Simulation summary

C7H6K3N3O4PbS3 (P2_1/m)
functional: r2SCAN+rVV10
average volume of potassium atoms by Bader partitioning: 20.4 Å3
average volume of lead atoms by Bader partitioning: 23.5 Å3
average volume of carbon atoms by Bader partitioning: 9.3 Å3
average volume of oxygen atoms by Bader partitioning: 16.2 Å3
average volume of nitrogen atoms by Bader partitioning: 21.3 Å3
average volume of hydrogen atoms by Bader partitioning: 7.0 Å3